Simulation summary

| formula | system | method | mean length of its Mo-Mo bonds to the surface before the kick [Å] | F–Mo bond length to the surface before the recoil [Å] | intragroup Mo-F bond length before the kick [Å] | initial net Bader charge of the group [e] | initial Bader charge of the Mo recoil atom [e] | average Bader charge on the bonded Mo neighbours prior to recoil [e] |
|---|---|---|---|---|---|---|---|---|
| molybdenum (100) (clean starting surface, added fluorine coverage 2.5 nm⁻²) | recoil ejection of MoF from the surface, kick along the outward normal to the group MoF as a whole with ligands that it shared with its neighbours, which has 9 Mo-Mo and 1 F-Mo bonds to the surface and whose Mo lies 1.67 Å below the highest atom, 0.79 nm² cell at 0 K | r2SCAN meta-GGA | 2.94 | 2.15 | 2.13 | -0.43 | 0.26 | 0.06 |